First-principles data

| formula | space group | case | theory | result | lab value |
|---|---|---|---|---|---|
| LiHgO | I4/mmm | - | DFT-r2SCAN | density 7.27 g/cm³; energy above competing phases 32 meV/atom; cohesive energy 2.83 eV/atom | - |
| Cl6 Cu1 Fe1 Rb2 | I4/mmm, No. 139 | - | r2SCAN+U+rVV10 | density 3.52 g/cm³ | - |
| Hf3 Ir2 Si3 | Cmcm, No. 63 | - | DFT-PBE | density 12.67 g/cm³; energy above competing phases 43 meV/atom; cohesive energy 6.92 eV/atom; states at Fermi level 0.57 per eV per atom | - |
| Ca2 Ni5 O12 | P-1, No. 2 | - | DFT-PBEsol | density 4.41 g/cm³ | - |
| Heusler Ni<sub>2</sub>TiGa | - | - | DFT-r2SCAN | density 7.87 g/cm³; energy above competing phases -41 meV/atom; cohesive energy 4.76 eV/atom; states at Fermi level 0.84 per eV per atom | - |
| Ba1 Cu2 S2 | I4/mmm, No. 139 | - | DFT-r2SCAN | density 5.71 g/cm³; energy above competing phases 12 meV/atom; cohesive energy 4.26 eV/atom | - |
| Sr(OH)<sub>2</sub>·H<sub>2</sub>O | Imm2, No. 44 | - | r2SCAN+rVV10 | density 3.22 g/cm³; energy above competing phases 47 meV/atom; cohesive energy 4.11 eV/atom | - |
| Cs4Pb9 | I4mm | - | DFT-r2SCAN | density 6.41 g/cm³; energy above competing phases 18 meV/atom; cohesive energy 2.47 eV/atom | - |
| BaCaCu3O5 | Cmmm | - | DFT-r2SCAN | density 5.59 g/cm³; energy above competing phases 25 meV/atom; cohesive energy 4.68 eV/atom | - |
| Y4B3C13 | Pm | - | DFT-PBE | density 4.51 g/cm³; energy above competing phases 94 meV/atom; cohesive energy 7.07 eV/atom; states at Fermi level 0.14 per eV per atom | - |
| ordered K<sub>1.5</sub>Li<sub>0.5</sub>S | R32, No. 155 | - | r2SCAN+rVV10 | density 1.73 g/cm³; energy above competing phases 185 meV/atom; cohesive energy 2.93 eV/atom | - |
| Tl2ThCl6 | P21/c | - | DFT-PBE | density 4.00 g/cm³; cohesive energy 3.85 eV/atom | - |
| yavapaiite (potassium iron(III) sulfate) | - | - | r2SCAN+U | density 2.88 g/cm³ | density = 2.92 g/cm³ (yavapaiite, calculated from X-ray cell) |
| Bi2 Cl1 F3 O1 | C2/m, No. 12 | - | DFT-r2SCAN | density 7.44 g/cm³; energy above competing phases 51 meV/atom; cohesive energy 3.67 eV/atom | - |
| Fe2 Ge2 Sr1 | Pmmn, No. 59 | - | DFT-r2SCAN | density 6.11 g/cm³; cohesive energy 4.04 eV/atom; states at Fermi level 0.457 per eV per atom | - |
| F1 Fr1 I1 | R-3m, No. 166 | - | r2SCAN+rVV10 | density 4.92 g/cm³; energy above competing phases 64 meV/atom | - |
| CsHoCdTe3 | Cmcm | - | DFT-PBE | density 5.64 g/cm³; energy above competing phases -15 meV/atom | density = 5.977 g/cm³ (orthorhombic, X-ray density) |
| rubidium tin bromide | Pna2<sub>1</sub>, No. 33 | - | r2SCAN+rVV10 | density 4.10 g/cm³; energy above competing phases 23 meV/atom; cohesive energy 3.06 eV/atom | - |
| CsY5CoI8 | P4/m | - | r2SCAN+U+rVV10 | density 5.05 g/cm³; energy above competing phases 24 meV/atom | - |
| Au1 Br3 F2 Pb2 | Cmcm, No. 63 | - | r2SCAN+rVV10 | density 7.70 g/cm³; energy above competing phases 37 meV/atom; cohesive energy 3.43 eV/atom | - |
| K2 Se4 Si1 | C2/m, No. 12 | - | r2SCAN+rVV10 | density 3.35 g/cm³; energy above competing phases 16 meV/atom; cohesive energy 3.47 eV/atom | - |
| Mg4 Rh3 | I-43d, No. 220 | without spin polarization | DFT-PBE | density 5.75 g/cm³; cohesive energy 3.54 eV/atom; states at Fermi level 0.52 per eV per atom | - |
| C1 F1 La1 N2 | Cmcm, No. 63 | - | DFT-r2SCAN | density 4.95 g/cm³; energy above competing phases -18 meV/atom; cohesive energy 6.30 eV/atom | - |
| BaSrFeO4 | Aea2 | - | r2SCAN+U | density 5.75 g/cm³; energy above competing phases 17 meV/atom | - |